Computed values

## tetragonal DyNi2Ge2 (space group I4/mmm), (100) face, t_film = 4.0 Å
DFT-r2SCAN results
work function: 4.2 eV